| compound | space group | case | theory | result | measured |
|---|---|---|---|---|---|
| Mg2SiO4 | Fd-3m | neutral H interstitial, 28-atom cell | revPBE | calculated widest gap near the Fermi level 4.968 eV; calculated gap between filled and empty levels 0.000 eV | undoped Mg2SiO4 (forsterite, Pnma): band gap = 8.4 eV (single crystal) |
| r-BN | R3m | sheet, 1 layer | LDA | electron affinity 1.7 eV | BN (cubic, F-43m): electron affinity = -0.3 eV |